Task: estimate the r2SCAN+rVV10 result for P6222 CrSi2(10-10) on R-3m RbLaO2(10-14).
Answer: closest atomic contact across the interface 1.79 Å